DFT results

Formula	Symmetry	Case	Method	Result	measured
thallium lutetium oxide (TlLuO2)	R-3m	-	r2SCAN+rVV10	incompressibility 106 GPa	-
Si3N4	P2/m	-	r²SCAN	formation energy per atom -1.2 eV per atom	Si3N4 (β, P63): formation enthalpy = -827.8 kJ/mol
HgOS	P2_1	-	r2SCAN+rVV10	crystallographic density Dx 7.23 g/cc; energy of cohesion 2.92 eV per atom	-
Ca6Y4CoNi15GaSi3	P-1	-	r²SCAN	theoretical band gap 0.0 eV	-
RbTi2W5Bi intermetallic	P4/nmm	-	r2SCAN+rVV10	magnetic moment 0.0 Bohr magnetons per atom	-
Cd2Zn2(SH)S3Br	P2_1/m	-	r2SCAN+rVV10	crystallographic density Dx 4.24 g/cc; E_hull (compound itself excluded from the hull) 32 meV atom⁻¹; energy of cohesion 2.98 eV per atom	-
KPt3In5Ga	Pmmn	(001) surface	r2SCAN+rVV10	work function 1.8 eV	-
B-Ta2O5	C2/c	-	the study of doping limits (r2SCAN, against HSE06's band edges)	EF − EV at the p-type doping limit 1.74 eV; n-type Fermi-level pinning position below the conduction band edge -0.47 eV	-
Cr2O2(TeO3)	P-1	-	HSE06	theoretical band gap 3.0 eV	-
Bi2Ru2O7 pyrochlore	-	neutral O vacancy (V_{O})	r²SCAN	change in total cell magnetization due to one vacancy 0.01 μB	-
tungsten aluminum silicide (W2Al3Si)	C222_1	(001)-oriented surface	r²SCAN	specific surface energy 2.1 J m-2	-
Co4Ge3As	R3	-	r²SCAN	formation energy per atom 0.0 eV per atom	-